Calculated properties

compound & space group & functional & CBM effective mass [m_e] \\
\hline
ordered Hg$_{0.25}$Zn$_{0.5}$Cd$_{0.25}$S$_{0.25}$Se$_{0.75}$ & Cm, no. 8 & LDA & 0.05 \\